tetragonal Hf2Zr3O10 [I4/mmm] by DFT (PBE) (remark: without LO-TO splitting) -> maximum zone-center phonon frequency (no LO-TO splitting) 670 1/cm
tetragonal Al3PAs2 [I-4m2] by r2SCAN meta-GGA (remark: without LO-TO splitting) -> maximum zone-center phonon frequency (no LO-TO splitting) 434 1/cm
rhombohedral Ag3CuCl4 [R-3m] by GFN1-xTB (tight binding) (remark: without LO-TO splitting) -> maximum zone-center phonon frequency (no LO-TO splitting) 240 1/cm
cubic TaNbW2 [F-43m] by r2SCAN meta-GGA (remark: without LO-TO splitting) -> maximum zone-center phonon frequency (no LO-TO splitting) 236 1/cm
tetragonal Cu3Al [P4/mmm], ε_[001] = -4.5%, uniaxial by PET-OMat-S (machine-learned potential) (remark: without LO-TO splitting) -> maximum zone-center phonon frequency (no LO-TO splitting) 295 1/cm
Ni2SSe [P-6m2], at 4.5 GPa by DFT (PBE) (remark: without LO-TO splitting) -> maximum zone-center phonon frequency (no LO-TO splitting) 241 1/cm
zincblende PbSe by DFT-LDA (remark: without LO-TO splitting) -> maximum zone-center phonon frequency (no LO-TO splitting) 130 1/cm; vs measured: PbSe (NaCl type, Fm-3m): zone-centre TO phonon 44 cm⁻¹ (77 K)
hexagonal ThFe2H2 [P6/mmm] by PET-OMat-S (machine-learned potential) (remark: without LO-TO splitting) -> maximum zone-center phonon frequency (no LO-TO splitting) 1076 1/cm